Task: estimate the LDA result for ordered Cd0.5Zn0.5Te (space group R3m) ([1-100], [0001] shear strain component = +6.75%).
Answer: elastic strain energy 6.296 meV atom⁻¹ and shearing stress 0.966 GPa